Calculated properties

crystal & space group & system & method & remark & result \\
\hline
surface-bound CH3 on the Al-terminated (001) plane of theta-phase CuAl2 & - & in-plane cell area 1.46 nm² & rev-vdW-DF2 & not checked against measurements; the surface itself rearranges & E_ads per adsorbate at 4.1 nm⁻² (average, negative = bound) -2.28 eV; E_ads per adsorbate at 6.8 nm⁻² (average, negative = bound) -2.24 eV; E_ads per adsorbate at 8.9 nm⁻² (average, negative = bound) -2.11 eV \\
Ga1 N1 & - & substitutional indium impurity at the gallium site (InGa), neutral charge state & GGA-PBEsol & - & In–N distance to the 3 nearest N neighbors 2.10 Å; spring constant along the In–N axis for each of the 3 nearest N atoms 10.0 eV/Å²; In–N distance (4th nearest N atom) 2.11 Å; spring constant along the line from indium to the 4th closest nitrogen atom 9.1 eV/Å² \\
clean Ir(111) & - & S atom (in F3S; bonded to 3 F, and to Ir of the surface) of reacted SF6 (split into F3S (on Ir) and 3 × F (on Ir)), surface coverage 0.98 nm⁻² & r2SCAN+rVV10 & other products may be lower & S–F bond length 1.55 Å; d(S–Ir_surf) 2.05 Å; height relative to the topmost heavy atom of the surface before adsorption 2.3 Å \\
monoclinic Ga1 In1 O4 Zn1 & P2/m, monoclinic & fluorine–magnesium complex (F_i–Mg_Zn), Ga and Zn ordered in rows, charge 0, spin 1/2, about C1 symmetry, nucleus: Zn with 5 O at 1.96 to 2.08 Å, 2.08 Å from the atom with the most spin & r2SCAN on HSE06 geometries & a lower, rearranged state exists; the isotropic part lacks core polarization & ⁶⁷Zn isotropic hyperfine interaction A_iso -22.9 MHz; Zn-67 anisotropic HFCC A_dip (A∥ = A_iso + 2A_dip) 1.99 MHz \\
4H-SiC & - & substitutional iridium impurity at the silicon site (IrSi), global-minimum configuration found for each charge state & DD-r2SCAN & not checked against measurements & (0/−1) charge transition level above the VBM 2.51 eV; ∂(ε(0/-1) − E_VBM)/∂P 6 meV/GPa; rate of change with pressure of E_C − E_T for the (0/-1) level -3 meV/GPa \\
clean Mo(110) & - & C atom (in CO; bonded to O, and to 3 Mo of the surface) of the adsorbed product of the step Ru(dmbd)(CO)3 → Ru(dmbd)(CO)2* + CO* (dmbd = 2,3-dimethylbutadiene), surface coverage 0.89 nm⁻² & PBEsol ΔSCF on r2SCAN+rVV10 geometries & not checked against measurements; the product may have lower forms & C 1s core-level shift (CLS), vacuum-referenced by adding the adsorbate-free surface's work function, from the C with bonded neighbors O and Ru in gaseous Ru(dmbd)(CO)3 -3.54 eV \\
gas-phase ion-pair formation e⁻ + Ge(allyl)2 → Ge(allyl)⁺ + allyl⁻ + e⁻ & - & - & PBE0-D3(BJ)//ωB97X-D3(BJ) & not checked against measurements & E_th (thermochemical, 0 K) 8.19 eV \\
aqueous-phase reaction SiH2(OH)-Si(SiH3)2GeH3 + HF2⁻ (Si–Si cleavage, SiGe cluster model) & - & associative pathway, 3 additional explicit waters, etchant concentration 1 mol/L & ωB97M-V/SMD//B3LYP-D4 & this method missed its lab check & ΔG‡ of TS4 (H transfer) measured from the separated reactants at 25 °C 34.2 kJ/mol; Gibbs free energy of the product complex relative to the separated reactants at 25 °C -95.5 kJ/mol \\